Calculated properties

The (100) surface of triclinic C₇H₉Cl₄Hg₂NO [P1̄, No. 2] (H₂Cl-terminated, with CCl, H, C, C, N and Hg₂C₃H₃ beneath, from the bulk band edges) was studied in HSE06 hybrid DFT, where its valence band maximum below the vacuum level equals 7.7 eV.
A S interstitial in orthorhombic MgZn₂S₃ [Imm2, No. 44] (at the allowed chemical potentials that minimize its formation energy) was studied in r2SCAN with HSE06 band edges (remark: further charges may be stable), where its formation energy (EF = Eg/2) equals 1.79 eV.
Within r2SCAN+rVV10, the (101) surface of tetragonal La₂GeS [I4₁/amd, No. 141] (LaS-terminated, with LaGe beneath) is found to have a work function Φ of 2.9 eV.
Within HSE06 hybrid DFT, Zn on S's site in Zn3BeS4 [I-42m] is found to have a (2-/-) CTL above the VBM of 3.78 eV and a (2-/-) CTL below the CBM of 0.22 eV.
A defect pair of an Y substitutional on Hf and a N substitutional on O in polar orthorhombic hafnia [Pca2₁, No. 29] was studied in HSE06 hybrid DFT (remark: N_O–Y_Hf(+4) has rearranged away from the named sites; N_O–Y_Hf(+4) may not be converged), where its net spin magnetic moment ms at defect charge +4 equals 0 Bohr magnetons.
Within HSE06 hybrid DFT, a defect pair of a Mg substitutional on Si and a Mg substitutional on Si in β-silicon nitride (remark: Mg_Si–Mg_Si(-4) may not be converged) is found to have a binding energy for Mg_Si′′ + Mg_Si′′ → (Mg_Si-Mg_Si)′′′′ (energy released on pairing) of -2.40 eV.
Within r2SCAN with HSE06 band edges, a Fr monovacancy in trigonal Fr₃Lu(PO₄)₂ [P3̄m1, No. 164] (Wyckoff position 2d (1/3, 2/3, 0.23)) (remark: further charges may be stable) is found to have a zero-phonon transition energy for electron capture by the q = 0 defect of 4.76 eV, a reorganization energy for electron capture by the q = 0 defect of 1.33 eV, an avg. phonon energy (e⁻ capture at q = 0) of 72 meV, a lower-bound estimate of the Huang–Rhys parameter S for electron trapping in charge state 0 of 18.6, a classical electron capture barrier ΔEb (initial charge 0) of 2.20 eV and an emission peak energy for radiative electron capture in charge state 0 of 3.43 eV.
The (0001) surface of rhombohedral Sc₄Pd₂CuGa [R3̄m, No. 166] (Sc-terminated, with Pd beneath) was studied in r2SCAN meta-GGA, where its work function Φ equals 2.6 eV.
Within HSE06 hybrid DFT, the (001) surface of monoclinic manganese metagermanate (O-terminated, with O and O beneath, from the bulk band edges) is found to have a valence band maximum below the vacuum level of 6.5 eV.
Within CCSD(T) embedded in RPA+, Zr migration by the interstitial mechanism in BN (zinc-blende, charge +4) (remark: In r2SCAN a form with the displaced host atom further from the guest, or the host further rearranged, lies up to 0.6 eV below the lowest compact form; this method missed its lab check) is found to have a 3D migration barrier of 3.85 eV.
Within r2SCAN meta-GGA, a self-trapped hole (STH) in orthorhombic Cu₂CdGeSe₂S₂ [Fmm2, No. 42] (remark: no self-trapped carrier was found) is found to have a self-trapping energy EST of 0.00 eV.
Ir hopping between interstitial positions in hexagonal TmIrSn [P6̄2m, No. 189] (path: the easiest) was studied in r2SCAN on a learned potential's paths, where its migration energy equals 0.50 eV.
A N substitutional on O in tetragonal BaSr₂AlO₄F [I4/mcm, No. 140] was studied in r2SCAN with HSE06 band edges, where its number of unpaired spins in charge state +3 equals 2, its number of unpaired spins in charge state +2 equals 1, its number of unpaired spins in charge state +1 equals 0.00, its number of unpaired spins in charge state 0 equals 1 and its number of unpaired spins in charge state -1 equals 0.00.
Within r2SCAN+rVV10, the (101̄0) surface of wurtzite copper iodide [P6₃mc, No. 186] (CuI-terminated, with CuI beneath, from the bulk band edges) is found to have a valence band maximum below the vacuum level of 4.8 eV. Measurements on CuI (F-43m) find an ionisation energy of 6 eV (photoemission threshold).
Within r2SCAN meta-GGA, the (101̄1) surface of rhombohedral Sc₆MoO₁₂ [R3̄, No. 148] (terminated by 2 O, with Sc beneath) is found to have an energy of occupied surface states above the valence band maximum of 0.59 eV and a direction-averaged surface stress (tensile positive) of -2.2 N/m.
Within r2SCAN meta-GGA, the (112̄0) surface of rhombohedral magnesium hexafluorotitanate [R3̄, No. 148] (terminated by a half layer of F, with a half layer of F and F beneath) is found to have an energy of occupied surface states above the valence band maximum of 1.06 eV, an energy of the lowest unoccupied surface state below the CBM of 0.28 eV and a direction-averaged surface stress (tensile positive) of 0.2 N/m.
The (001) surface of Mn3Sb4(N2H4)2(OH)2S8 [P-1] (ending in Sb over S, S, Sb and S, from the bulk band edges) was studied in r2SCAN+rVV10, where its valence band maximum below the vacuum level equals 5.3 eV.
rhombohedral AgAsP₂Se₆ [R3̄, No. 148] was studied in HSE06 hybrid DFT, where its computed monolayer energy gap equals 2.24 eV.
The (0001) surface of hexagonal ErCuGe [P6₃mc, No. 186] (terminated by a half layer of Er, with Ge beneath) was studied in r2SCAN meta-GGA, where its work function Φ equals 2.4 eV.
A La interstitial in rhombohedral La₆MoO₁₂ [R3̄, No. 148] was studied in r2SCAN with HSE06 band edges (remark: further charges may be stable), where its E_ZPL (hole capture, initial charge +2) equals 2.55 eV, its structural relaxation energy after a defect of charge +2 captures a hole equals 0.91 eV, its average phonon energy ⟨ħω⟩ for hole trapping at a defect of charge +2 equals 68 meV, its lower-bound Huang-Rhys factor for capture of a hole by the defect with charge +2 equals 13.5, its classical activation energy for non-radiative capture of a hole by the defect with charge +2 equals 0.74 eV and its luminescence band maximum for radiative capture of a hole by the defect with charge +2 equals 1.64 eV.
Within r2SCAN+rVV10 with HSE06 band edges, a Li substitutional on Cd in cubic ordered Mg₀.₂₅Cd₀.₇₅Se [P4̄3m, No. 215] (remark: further charges may be stable) is found to have an emission bandwidth at room temperature for electron capture by a center of charge 0 of 0.43 eV.
monoclinic Tl₂TaCl₆ [C2/m, No. 12] was studied in r2SCAN+rVV10, where its mean atomic volume equals 26 A^3/atom.
Within r2SCAN meta-GGA, the (112̄0) surface of hexagonal K₆MgO₄ [P6₃mc, No. 186] (K-terminated, with KO beneath) (remark: The ionisation energy lies outside the usual range, so it may be wrong) is found to have a direction-averaged surface stress (tensile positive) of 0.1 N/m.
Within r2SCAN+rVV10, the (001) surface of monoclinic C₁₂H₈Ca₂O₆ [P2₁/c, No. 14] (terminated by H₂O (out of C₂H₂O), with CaC₂H, C, 2 C (out of C₂H₂O) and CO₂ beneath, from the bulk band edges) is found to have a valence band maximum below the vacuum level of 5.8 eV.
The (001) surface of RbH2I3O9 [P1] (ending in IO (out of IO2) over H (out of HI) and O, from the bulk band edges) was studied in HSE06 hybrid DFT, where its electron affinity equals 2.0 eV.
Within r2SCAN meta-GGA, Ge on Zr's site next to a vacancy of O in monoclinic ZrO2 [P21/c] is found to have a relative energy of the most stable configuration found at 3.61 Å separation (q = +2, closest pair set to zero) of 0.85 eV, a relative energy of the most stable configuration found at 3.75 Å separation (q = +2, closest pair set to zero) of 0.84 eV, a relative energy of the most stable configuration found at 3.96 Å separation (q = +2, closest pair set to zero) of 0.70 eV, a relative energy of the most stable configuration found at 4.31 Å separation (q = +2, closest pair set to zero) of 0.63 eV, a relative energy of the most stable configuration found at 4.57 Å separation (q = +2, closest pair set to zero) of 0.78 eV and a relative energy of the most stable configuration found at 4.81 Å separation (q = +2, closest pair set to zero) of 0.76 eV.
The (010) surface of orthorhombic ScGe₃ [Cmcm, No. 63] (terminated by 2 Ge, with Sc beneath) was studied in r2SCAN meta-GGA, where its γ_surf equals 1.3 J m-2.
An I substitutional on Se in trigonal AgScP₂Se₆ [P3̄1c, No. 163] was studied in r2SCAN+rVV10 with HSE06 band edges (remark: further charges may be stable), where its zero-phonon transition energy for electron capture by the q = +1 defect equals 1.20 eV, its reorganization energy for electron capture by the q = +1 defect equals 0.56 eV, its avg. phonon energy (e⁻ capture at q = +1) equals 20 meV, its lower-bound estimate of the Huang–Rhys parameter S for electron trapping in charge state +1 equals 28.1, its classical electron capture barrier ΔEb (initial charge +1) equals 0.18 eV and its emission peak energy for radiative electron capture in charge state +1 equals 0.64 eV.
A neutral Ca monovacancy in tetragonal CaNi₄Sn₂ [I4/mcm, No. 140] (μ_Ca at the Ca-rich limit) was studied in r2SCAN meta-GGA, where its defect formation energy equals 2.9 eV.
Within r2SCAN+rVV10 with HSE06 band edges, a Zn monovacancy in tetragonal Mg₂CdZnSe₄ [I4̄2m, No. 121] (remark: further charges may be stable) is found to have a number of unpaired spins in charge state +2 of 0.00, a number of unpaired spins in charge state -1 of 1 and a number of unpaired spins in charge state -2 of 0.00.
A Si substitutional on Ga in tetragonal CuGa₃As₂Se₂ [P4̄m2, No. 115] (1d position, fractional coordinates 0, 0, 0.5) was studied in HSE06 hybrid DFT, where its (0/+) CTL above the VBM equals 0.97 eV and its (0/+) CTL below the CBM equals 0.00 eV.
Within r2SCAN meta-GGA, a random mixed crystal of AgₓCu₁₋ₓAlO₂ (x = 0.633) [R3̄m, No. 166] is found to have a ΔHf of -2.2 eV atom⁻¹.